Computed values

SevenNet-l3i5 (machine-learned potential) gives the (110) face of Heusler SnPd2Er (film 9.4 angstroms in thickness) a surface energy per unit area of 0.73 J/m².
MACE-MPA-0 (machine-learned potential) predicts that Zn2HgS3 (No. 44) has a formation energy per atom of -0.58 eV/atom.
DFT-r2SCAN predicts that YFrPo2 (No. 194) has a formation energy per atom of -1.38 eV/atom.
vdW-DF-cx predicts that the (11-20) face of ordered Rb0.5K2.5P (No. 156) (film 8.5 angstroms in thickness) (remark: doubtful) has an E_vac − EF of 1.14 eV.
DFT-PBEsol gives LaYMg2Cd4 (P4/mmm) a c33 of 79.42 GPa, a c44 of 38.95 GPa, a highest zone-center phonon frequency of the computed cell of 198.5 cm-1, an energy relative to the composition-weighted average of LaYCd6 and LaYMg6 in their P4/mmm forms of -95.73 meV per atom, an isotropic Poisson ratio (VRH) of 0.295 and a longitudinal sound speed in the polycrystalline material of 3.837 km s⁻¹.
DFT-r2SCAN gives Se replacing S (SeS) (site 1 of 4) in SnWS2Te2 (No. 1) (sublattice concentration 1/8) (remark: doubtful: it includes the strain energy of another functional's geometry) a substitution energy E_sub of 0.29 eV.
AM05 gives a neutral F interstitial in Ca2OsInO6 (P21/c) (40-atom cell, from the pure elements) (remark: not the ground state; doubtful: it includes the strain energy of another functional's geometry) a formation energy E_f of -1.04 eV.
MS-PBEl predicts that a neutral B interstitial in ScPd14Zn (P4/mmm) (32-atom cell, from the pure elements) (remark: doubtful: it includes the strain energy of another functional's geometry) has a formation energy E_f of -1.03 eV.
DFT-r2SCAN gives the (110) surface of SrCa2Zn3 (P4/mmm) (5.2 Å film) a surface energy per unit area of 0.64 J/m².
DFT-HSE06 gives AuAgK2C4 (No. 47) an energy relative to the composition-weighted average of KAgC2 and KAuC2 in their P42/mmc forms of -0.504 meV per atom.
DFT-r2SCAN gives the (11-20) face of SnZnIrSr (No. 160) (film 8.8 angstroms in thickness) a surface energy per unit area of 0.96 J/m².
DFT-PBEsol predicts that LaCaO4 (No. 8) has a formation energy per atom of -2.40 eV/atom.